Computed values

[r2SCAN+rVV10] AlSe4Ta (P-6m2, no. 187) (remark: doubtful: it includes the strain energy of another functional's geometry): formation energy = -0.7 eV per atom